Computed values

TASK predicts that LiSrP (11-20) [P6_3/mmc] (d_slab = 6.5 Å) has an ionization potential of 3.29 eV.
HISS predicts that SnGe4C (100) [I-4m2] (H-terminated 3.8 Å slab) (remark: doubtful: this k-mesh is coarse for a metal) has an ionization potential of 4.57 eV.